Calculated properties

According to TM, Y2Pt9Sb (P4/mmm) has a DOS near EF (about ±0.4 eV) of 0.507 states/eV per atom.

At the HSEsol level, orthorhombic IrLaCa (Pnma) shows a DOS near EF (about ±0.4 eV) of 0.420 states/eV per atom.

According to vdW-DF, a neutral lutetium-site vacancy (8-fold site) in hexagonal Lu₅Si₃ (P6₃/mcm) (supercell of 32 atoms) has a DOS near EF (about ±0.4 eV) of 0.497 states/eV per atom.

According to DFT-r2SCAN, orthorhombic GaCuZr (Pnma) has a DOS near EF (about ±0.4 eV) of 0.643 states/eV per atom.

At the r2SCAN+SOC level, Heusler AlCu₂Ti shows a DOS near EF (about ±0.4 eV) of 0.423 states/eV per atom.

According to TASK, orthorhombic GeSi₉C₂ (Pmm2) has a DOS near EF (about ±0.4 eV) of 0.022 states/eV per atom.

According to rVV10, a neutral V-on-S antisite (site 6 of 6) in Mo3VS6Se2 (P3m1) (36-atom cell) has a DOS near EF (about ±0.4 eV) of 0.348 states/eV per atom, a spin polarisation in the vicinity of the Fermi level of -8.27 %, a net spin magnetization integrated over the cell of 6.208 μ_B and a maximum local spin moment of 2.526 μ_B.

At the v2-sregTM level, a neutral indium-on-bismuth antisite in orthorhombic BiInMg (Pnma) (supercell of 24 atoms) shows a DOS near EF (about ±0.4 eV) of 0.345 states/eV per atom.

At the DFT-PBEsol level, a neutral titanium-site vacancy (6-fold site) in tetragonal Ti₅Ba₂O₉ (P4/mmm) (supercell of 32 atoms) shows a DOS near EF (about ±0.4 eV) of 0.331 states/eV per atom.

At the rMS-RPBEl level, a neutral Y-on-Pt antisite (5-fold site) in Y2Pt3AgGe4 (P-4m2) (30-atom cell) shows a DOS near EF (about ±0.4 eV) of 0.391 states/eV per atom.

According to mBEEF, monoclinic GaAl₂In₃N₅As (Cm) has a DOS near EF (about ±0.4 eV) of 0.075 states/eV per atom.

According to DFT-HSE06, a titanium-for-yttrium substitution in monoclinic ZnRu₂YLa (Cm) (1/6 substitution) has a DOS near EF (about ±0.4 eV) of 0.476 states/eV per atom.

At the DFT-HSE06 level, an aluminum-for-silicon substitution in tetragonal Ir₄BaSi₄ (I4/m) (1/12 substitution) shows a DOS near EF (about ±0.4 eV) of 0.224 states/eV per atom.

At the DFT-r2SCAN level, orthorhombic AgAu₄Ba₂Si₃ (C222) shows a DOS near EF (about ±0.4 eV) of 0.370 states/eV per atom.

According to DFT-HSE06, tetragonal CuNi₄Pt₅ (P4/mmm) has a DOS near EF (about ±0.4 eV) of 0.360 states/eV per atom, a spin polarisation in the vicinity of the Fermi level of -33.33 % and a maximum local spin moment of 1.259 μ_B.

At the DFT-HSE06 level, P substituting for As in Zr6FeAs2 (P-62m) (1 in 6) shows a DOS near EF (about ±0.4 eV) of 0.677 states/eV per atom.